Simulation summary

Task: estimate the GGA-PBEsol result for the band of the antisymmetric C-H stretch of CH3 bonded to N (the lower in wavenumber of 2 such; 6 modes per cell) at the reacting site after the step Ge-O-H* + Hf(NMe2)4 → Ge-O-Hf(NMe2)3* + HNMe2 (earlier: GeCl4 binds at O-H and loses Cl as HCl, then H2O replaces the grafted group's Cl with OH, releasing HCl (three times)) on OH-terminated α-cristobalite SiO2(101) with 4.9 single Si-OH groups per nm² (computational cell 1.6 nm² in area) (remark: such values missed their lab check in r2SCAN+rVV10; the product may have lower forms).
Answer: harmonic wavenumber (intensity-weighted mean) 2912 cm-1